1. CH2N4 in P1, at 2 GPa: HSE06+D3(BJ) calculated bandgap energy 6.53 eV